Simulation summary

SCAN+rVV10 run on MoVS3Se [P3m1] finished: electronic density of states near the Fermi level (within about 0.2 eV) = 0.198 states/eV per atom, spin polarization near EF = -67.08 %, largest local spin magnetic moment μ_spin = 0.985 Bohr magnetons
PBEsol+SOC run on CaCo2O6 [P-31m], on the lattice of CaIr2O6 finished: electronic density of states near the Fermi level (within about 0.2 eV) = 0.561 states/eV per atom, largest local spin magnetic moment μ_spin = 1.151 Bohr magnetons, max. abs. orbital moment on a single atom = 0.028 Bohr magnetons
HSE06 run on Lu-Ag-Ga compound Lu₃AgGa₂ [P4/mmm, tetragonal] finished: electronic density of states near the Fermi level (within about 0.2 eV) = 0.469 states/eV per atom
AM05 run on Mn-Co-Ga compound Mn₂Co₃Ga [Cmmm, orthorhombic] finished: electronic density of states near the Fermi level (within about 0.2 eV) = 0.580 states/eV per atom, spin polarization near EF = 64.71 %, largest local spin magnetic moment μ_spin = 2.765 Bohr magnetons
PBEsol run on zirconium tantalum niobium germanide (Zr₂TaNbGe₂) [Immm, orthorhombic] finished: electronic density of states near the Fermi level (within about 0.2 eV) = 0.470 states/eV per atom, Hill-averaged shear modulus GH = 66.15 GPa, isotropic Young's modulus in the Voigt–Reuss–Hill (VRH) scheme = 174.4 GPa, isotropic Poisson ratio (VRH) = 0.318, longitudinal sound velocity vl (polycrystalline) = 5.200 km/s, polycrystalline shear wave velocity = 2.686 km/s
optB86b-vdW run on Cu-Al compound Cu₂Al [Cmc2₁, orthorhombic] finished: electronic density of states near the Fermi level (within about 0.2 eV) = 0.295 states/eV per atom
r2SCAN run on La₂AsO₂ [I4/mmm, tetragonal], on the lattice of Y2AsO2 finished: electronic density of states near the Fermi level (within about 0.2 eV) = 0.233 states/eV per atom
AM05 run on WRu3N4 [P3m1] finished: electronic density of states near the Fermi level (within about 0.2 eV) = 0.584 states/eV per atom
HSE06 run on indium mercury bismuth antimonide (InHgBi₂Sb₂) [Pm, monoclinic] finished: electronic density of states near the Fermi level (within about 0.2 eV) = 0.415 states/eV per atom, Hill-averaged shear modulus GH = 11.53 GPa, isotropic Young's modulus in the Voigt–Reuss–Hill (VRH) scheme = 30.86 GPa, isotropic Poisson ratio (VRH) = 0.339, longitudinal sound velocity vl (polycrystalline) = 2.317 km/s, polycrystalline shear wave velocity = 1.145 km/s
r2SCAN run on Ti-Cu-Al compound TiCu₄Al [Cmmm, orthorhombic] finished: electronic density of states near the Fermi level (within about 0.2 eV) = 0.289 states/eV per atom
vdW-DF2 run on Sn2Ge4SiC [Fmm2], +2.4% uniaxial strain along [001] finished: electronic density of states near the Fermi level (within about 0.2 eV) = 0.123 states/eV per atom, energy difference ΔE with respect to the unstrained lattice = 2.886 meV atom⁻¹, uniaxial tensile stress (negative in compression) = 1.602 GPa
PBEsol run on W4Ag [I4/m] (remark: doubtful: the average over energy may be far from the value at the Fermi level itself, and can even change the other way) finished: electronic density of states near the Fermi level (within about 0.2 eV) = 0.755 states/eV per atom
optPBE-vdW run on Nb₃TiC₂P₂ [P3m1, trigonal] finished: electronic density of states near the Fermi level (within about 0.2 eV) = 0.295 states/eV per atom
r2SCAN+SOC run on Pd₂SrSiSb [I4mm, tetragonal] finished: electronic density of states near the Fermi level (within about 0.2 eV) = 0.464 states/eV per atom
r2SCAN run on aluminum boride (Al₂B) [P6₃/mmc, hexagonal] (remark: doubtful) finished: electronic density of states near the Fermi level (within about 0.2 eV) = 0.381 states/eV per atom
rev-vdW-DF2 run on A15 PdV₃ finished: electronic density of states near the Fermi level (within about 0.2 eV) = 1.640 states/eV per atom